DFT results

When the reaction Al* + F* + HNMe2(g) → Al(NMe2)* + HF(g) at a top Al atom (originally bonded to 6 F) on six-coordinate site of α-AlF3(01-12) (A = 1.92 nm² per surface cell) is calculated with rev-vdW-DF2//r2SCAN+rVV10 (remark: not checked against measurements), the reaction energy of the ligand uptake step is 1.10 eV.